Task: estimate the B3LYP-D4/C-PCM with no outer waters result for Ce(C₇H₄O₃)(H₂O)₆⁺ (aq) (square antiprismatic, doublet, ligand bound by 1 carboxyl O and 1 phenolic O; ligand, in any protonation state: salicylate).
Answer: Ce–O(phenolic) bond length 2.294 angstrom, Ce-O(carboxy) bond length 2.365 angstrom, shortest Ce–Ow bond distance 2.604 angstrom and longest Ce–OH2 bond length 2.664 angstrom